r²SCAN gives Zr₂Cu₅Zn₁₂ in No. 166 (remark: metallic, and in good metals electrons carry most of the heat) a Pugh's ratio B/G of 1.97, a speed of longitudinal sound waves of 5.08 km/s, a transverse acoustic velocity of 2.79 km/s, an average acoustic velocity of 3.11 km/s, a Debye temperature θ_D of 384 K and a κ_ph,min of 1.0 W/(m K).
r²SCAN predicts that Y₅Sn₁₁ in No. 71 (remark: metallic, and in good metals electrons carry most of the heat) has a Pugh's ratio B/G of 1.78, a speed of longitudinal sound waves of 3.99 km/s, a transverse acoustic velocity of 2.26 km/s, an average acoustic velocity of 2.51 km/s, a Debye temperature θ_D of 252 K and a κ_ph,min of 0.54 W/(m K).
r²SCAN gives RhPSe in No. 14 a Pugh's ratio B/G of 1.67, a speed of longitudinal sound waves of 6.17 km/s, a transverse acoustic velocity of 3.56 km/s, an average acoustic velocity of 3.95 km/s, a Debye temperature θ_D of 457 K and a κ_ph,min of 1.1 W/(m K).
r²SCAN predicts that InTaO₄ in No. 65 has a Pugh's ratio B/G of 2.31, a speed of longitudinal sound waves of 6.24 km/s, a transverse acoustic velocity of 3.27 km/s, an average acoustic velocity of 3.66 km/s, a Debye temperature θ_D of 471 K and a κ_ph,min of 1.3 W/(m K).
r²SCAN gives SrGa₄O₇ in No. 15 a Pugh's ratio B/G of 2.72, a speed of longitudinal sound waves of 5.71 km/s, a transverse acoustic velocity of 2.84 km/s, an average acoustic velocity of 3.19 km/s, a Debye temperature θ_D of 391 K and a κ_ph,min of 1.1 W/(m K).
r²SCAN predicts that Y3RhPd2In3 in P-62m (remark: metallic, and in good metals electrons carry most of the heat) has a Pugh's ratio B/G of 3.81, a speed of longitudinal sound waves of 4.08 km/s, a transverse acoustic velocity of 1.80 km/s, an average acoustic velocity of 2.03 km/s, a Debye temperature θ_D of 217 K and a κ_ph,min of 0.55 W/(m K).
r²SCAN gives Ta₃Nb₄Ni₆ in No. 166 (remark: metallic, and in good metals electrons carry most of the heat) a Pugh's ratio B/G of 2.22, a speed of longitudinal sound waves of 5.58 km/s, a transverse acoustic velocity of 2.96 km/s, an average acoustic velocity of 3.31 km/s, a Debye temperature θ_D of 406 K and a κ_ph,min of 1.1 W/(m K).
r²SCAN gives Hf2Au2In in P42/mnm (remark: metallic, and in good metals electrons carry most of the heat) a Pugh's ratio B/G of 2.31, a speed of longitudinal sound waves of 3.99 km/s, a transverse acoustic velocity of 2.09 km/s, an average acoustic velocity of 2.34 km/s, a Debye temperature θ_D of 257 K and a κ_ph,min of 0.62 W/(m K).